## rhombohedral O14SmTi4Y3 (No. 166)
r2SCANh results
remark: 4f levels left out
calculated bandgap energy: 4.21 eV

## rhombohedral Bi12In19O48Rh (No. 148)
r2SCANh results
calculated minimum direct band gap: 2.97 eV
calculated band gap with SOC: 2.84 eV
ρ: 7.93 g/cm³
signed distance to the hull of all other phases (positive above): 99 meV per atom